First-principles data

rhombohedral LaAlO3 in R-3c, Hf on Al's site next to interstitial H, in its lowest form at each charge by DD-r2SCAN (remark: rough, as the host's stress is far from linear; not checked against measurements) → pressure coefficient of ε(+1/0) − E_V 3 meV/GPa, pressure derivative of the (+1/0) level depth below the conduction-band minimum -11 meV/GPa